formula & method & k (film, λ = 365 nm) & Re(ñ) of the film at 365 nm \\
\hline
kusachiite (Bi2CuO4) & r2SCAN with the gap of HSE06, with independent particles & 0.31 & 2.57 \\